Simulation summary

With r²SCAN shifted to the HSE06 gap, we obtain for verbeekite (PdSe2) a long-wavelength refractive index of 4.64, a high-frequency relative permittivity of 21.5, a 589 nm refractive index of 5.19, a long-wavelength birefringence of 0.590, a Δn at 589 nm of 1.475 and a direct absorption edge (α = 1 μm⁻¹) of 0.76 eV.
With r²SCAN + SOC, we obtain for AcPdBr (P-3m1, No. 164) a hole-band spin splitting of 0.00 meV, a VB spin-splitting coefficient α of 0.00 eV Å, a conduction-band spin splitting of 0.00 meV and a linear spin-splitting coefficient of the conduction band of 0.00 eV Å.